First-principles data

hexagonal GaN, V_N center, charge +1, atom: N with 4 Ga at 1.92 to 1.98 Å, 3.2 Å from the defect
functional: r²SCAN ΔSCF
remark: such values missed their lab check
core-level N 1s binding-energy shift (relative to the perfect crystal): 0.45 eV
initial-state part of the N 1s shift (relative to the perfect crystal): 0.56 eV
final-state (screening) part of the N 1s shift (relative to the perfect crystal): -0.11 eV

bare Rh(111) slab, N atom (in C6H18N3Sn; bonded to 2 C and Sn, and to Rh of the surface; one of 2 alike) of reacted Sn(NMe2)4 (split into C6H18N3Sn (on Rh) and C2H6N (on Rh)), at a coverage of 1.01/nm²
functional: RPBE ΔSCF on r²SCAN+rVV10 geometries
remark: not checked against measurements; other products may be lower
core-level N 1s binding-energy shift (relative to N bonded to 2 C and Sn in gaseous Sn(NMe2)4, after adding the adsorbate-free surface's work function): 0.01 eV

Ir(111) slab with a p(2×2) array of O adatoms in threefold fcc positions (¼ monolayer), N atom (bonded to H and 2 Si; donating an H bond to O) of intact adsorbed SiMe3(NHSiMe3), at a coverage of 0.98/nm²
functional: RPBE ΔSCF on r²SCAN+rVV10 geometries
remark: not checked against measurements
core-level N 1s binding-energy shift (relative to N bonded to H and 2 Si in gaseous SiMe3(NHSiMe3), after adding the adsorbate-free surface's work function): -0.65 eV

cubic BN, C_N center, charge +1, atom: N with 4 B at 1.51 to 1.62 Å, 2.6 Å from the defect
functional: PBEsol ΔSCF on r²SCAN geometries
remark: such values missed their lab check; less sure, as charge may have moved towards the hole
core-level N 1s binding-energy shift (relative to the perfect crystal): 0.64 eV

Mo(110) with one threefold-site O atom per two top-layer Mo atoms (2×1 periodicity), N atom (bonded to 2 C and Hf; one of 2 alike) of intact adsorbed Hf(NMe2)4, at a coverage of 0.89/nm²
functional: r²SCAN ΔSCF on r²SCAN+rVV10 geometries
remark: not checked against measurements; partly dissociated, with a bond stretched by over 18%; at best metastable, as a reacted form is lower; the hole is probably overscreened in this small cell
core-level N 1s binding-energy shift (relative to N bonded to 2 C and Hf in gaseous Hf(NMe2)4, after adding the adsorbate-free surface's work function): 0.10 eV
final-state (screening) part of the N 1s shift (relative to N bonded to 2 C and Hf in gaseous Hf(NMe2)4, after adding the adsorbate-free surface's work function): -1.39 eV

β-Si3N4, P_Si center, charge -1, atom: N with 2 Si at 1.62 Å, 1.8 Å from the defect
functional: PBEsol ΔSCF on r²SCAN geometries
remark: such values missed their lab check
core-level N 1s binding-energy shift (relative to the same site in the perfect crystal): -2.94 eV
core-level N 1s binding-energy shift (relative to the mean over N's sites in the perfect crystal): -3.23 eV

Si3N4/GaN (polar faces), N atom (bonded to 1 H at 1.03 Å, 2 Si at 1.90 to 1.91 Å and 1 Ga at 2.11 Å; 4.0 Å from the defect's centre; 1.4 Å into the amorphous Si3N4 from the interface at the Ga face (0001) of GaN) at a Ga dangling bond (backed by three N) (charge +1; 1.1 Å into the GaN from the interface at the Ga face (0001) of GaN) in a stack
functional: r²SCAN ΔSCF on HSE06 geometries
remark: atoms' shifts narrowly missed their lab check; one small model of the interface
core-level N 1s binding-energy shift (relative to the same atom without the defect): 0.47 eV

Ru(0001)-(2×2) with 0.25 ML of O in hcp sites, N atom (in C6H18HfN3; bonded to 2 C and Hf, and to Ru of the surface) of the adsorbed product of the step Hf(NMe2)4 → Hf(NMe2)3* + NMe2*, at a coverage of 0.99/nm²
functional: RPBE ΔSCF on r²SCAN+rVV10 geometries
remark: not checked against measurements; the product may have lower forms
core-level N 1s binding-energy shift (relative to N bonded to 2 C and Hf in gaseous Hf(NMe2)4, after adding the adsorbate-free surface's work function): 0.37 eV